Calculated properties

compound & system & method & result \\
\hline
Ge & substitutional carbon neighboring hydrogen at an interstitial site, at the measured lattice, charge 0, C3v symmetry, local vibrational mode: the highest of 4, mainly a stretch of C-H & DFT (r2SCAN) & share of the mode's kinetic energy (on the defect's H) 0.92; share of the mode's kinetic energy (on the defect's C) 0.08; angle of the motion from a ⟨111⟩ direction (for the defect's H) 0 degrees \\
SeZn & vacant zinc site neighboring hydrogen at an interstitial site, charge -1, C3v symmetry, local vibrational mode: the highest of 2, mainly a stretch of Se-H & DFT (r2SCAN) & share of the mode's kinetic energy (on the defect's H) 0.99; angle of the motion from a ⟨111⟩ direction (for the defect's H) 0 degrees \\